{"compound": "AuWZr₂", "space_group": "P4/mmm, tetragonal", "method": "AM05", "average DOS within approximately ±0.2 eV of the Fermi level [states/eV per atom]": 0.791, "mean Fermi velocity ⟨v_F⟩ [10⁵ m/s]": 4.170}
{"compound": "AlPt₂CaSi", "space_group": "P4/nmm, tetragonal", "method": "DFT-r2SCAN", "volume per atom [A^3/atom]": 18}
{"compound": "NaFeAlH6", "space_group": "P312", "method": "B3LYP", "computed E_gap [eV]": 3.5}
{"compound": "C₆H₁₄N₄O₄S₂", "space_group": "P1̄, triclinic", "system": "under 0.5 GPa pressure", "method": "HSE06+D3", "computed E_g^dir [eV]": 3.682}